dissociation of SbCl3(NH3)⁺ into SbCl3 and NH3⁺ in the gas phase by ωB97M-V//ωB97X-D3(BJ) (remark: not checked against measurements) -> dissociation energy D_0 1.40 eV
removal of one neutral fluorine atom from gaseous WHF3⁻ to leave WHF2⁻ by ωB97M-V//ωB97X-D3(BJ) (remark: not checked against measurements; a ground state's spin is unsure) -> dissociation energy D_0 5.89 eV
the gas-phase dissociation GaMe2(OiPr)⁻ → GaMe2 + OiPr⁻ by ωB97M-V//ωB97X-D3(BJ) (remark: not checked against measurements) -> dissociation energy D_0 2.40 eV
the gas-phase dissociation guan⁺ (rearranged) → CH3CHNC(N(CH3)2)NCH(CH3)2⁺ + CH3, parent molecule: the neutral radical of the N,N'-diisopropyl-2-dimethylamidoguanidinato ligand by ωB97M-V//ωB97X-D3(BJ) (remark: not checked against measurements) -> dissociation energy D_0 2.79 eV
gas-phase dissociation Mo(NtBu)F2⁺ → MoF2 + NtBu⁺ (rearranged) by ωB97M-V//ωB97X-D3(BJ) (remark: not checked against measurements) -> dissociation energy D_0 2.85 eV
dissociation of PtO(OH)2⁺ into PtO(OH) and OH⁺ in the gas phase by ωB97M-V//ωB97X-D3(BJ) (remark: not checked against measurements) -> dissociation energy D_0 5.71 eV
the gas-phase dissociation AlBrI2⁺ → AlBrI⁺ + I by ωB97M-V//ωB97X-D3(BJ) (remark: not checked against measurements) -> dissociation energy D_0 1.14 eV
anion dissociation (NbO2Br⁻ → NbO2 + Br⁻, gas phase) by ωB97M-V//ωB97X-D3(BJ) (remark: not checked against measurements) -> dissociation energy D_0 3.33 eV
gas-phase dissociation Al(CH2tBu)Cl2⁺ → Al(CH2tBu)Cl⁺ + Cl by ωB97M-V//ωB97X-D3(BJ) (remark: not checked against measurements) -> dissociation energy D_0 2.25 eV
gas-phase dissociation SnF4(NHMe2)⁺ (in loosely held pieces) → SnF3(NHMe2)⁺ + F by ωB97M-V//ωB97X-D3(BJ) (remark: not checked against measurements) -> dissociation energy D_0 2.88 eV
the gas-phase dissociation GaMeI⁺ → GaMe + I⁺ by ωB97M-V//ωB97X-D3(BJ) (remark: not checked against measurements) -> dissociation energy D_0 5.21 eV
the gas-phase dissociation NbH3⁻ → NbH2⁻ + H by ωB97M-V//ωB97X-D3(BJ) (remark: not checked against measurements) -> dissociation energy D_0 3.16 eV
loss of a neutral Sc atom from gaseous ScH⁺ to give H⁺ by ωB97M-V//ωB97X-D3(BJ) (remark: not checked against measurements) -> dissociation energy D_0 9.51 eV
gas-phase dissociation AlCl3(NHMe2)⁺ (in loosely held pieces) → AlCl2(NHMe2) + Cl⁺ by ωB97M-V//ωB97X-D3(BJ) (remark: not checked against measurements) -> dissociation energy D_0 8.86 eV
the gas-phase dissociation AlCl2(SMe)⁺ → AlCl(SMe) + Cl⁺ by ωB97M-V//ωB97X-D3(BJ) (remark: not checked against measurements) -> dissociation energy D_0 8.74 eV
Mn(O2CH)2⁺ → Mn(O2CH)⁺ + O2CH (gas phase) by ωB97M-V//ωB97X-D3(BJ) (remark: not checked against measurements) -> dissociation energy D_0 3.33 eV
unimolecular decomposition PH2(SH)⁻ → SH + PH2⁻ in vacuum by ωB97M-V//ωB97X-D3(BJ) (remark: not checked against measurements) -> dissociation energy D_0 1.63 eV
gas-phase dissociation Ni(NH3)⁻ (in loosely held pieces) → Ni⁻ + NH3 by ωB97M-V//ωB97X-D3(BJ) (remark: not checked against measurements) -> dissociation energy D_0 0.23 eV
gas-phase dissociation BMe(AsH3)⁺ → BMe⁺ + AsH3 by ωB97M-V//ωB97X-D3(BJ) (remark: not checked against measurements) -> dissociation energy D_0 2.23 eV
anion dissociation (TiF4(CO)⁻ → TiF3(CO) + F⁻, gas phase) by ωB97M-V//ωB97X-D3(BJ) (remark: not checked against measurements) -> dissociation energy D_0 3.77 eV
the gas-phase dissociation CoF3⁺ → CoF2⁺ + F by ωB97M-V//ωB97X-D3(BJ) (remark: not checked against measurements; a ground state's spin is unsure) -> dissociation energy D_0 0.83 eV
gas-phase release of a singly charged fluorine cation from AsO2F⁺ to form AsO2 by ωB97M-V//ωB97X-D3(BJ) (remark: not checked against measurements) -> dissociation energy D_0 9.01 eV
the gas-phase dissociation Ir(OH)2⁻ → Ir(OH)⁻ + OH by ωB97M-V//ωB97X-D3(BJ) (remark: not checked against measurements; a ground state's spin is unsure) -> dissociation energy D_0 4.63 eV
gas-phase dissociation HfI(NMe2)3⁺ → HfI(NMe2)2⁺ + NMe2 by ωB97M-V//ωB97X-D3(BJ) (remark: not checked against measurements) -> dissociation energy D_0 2.71 eV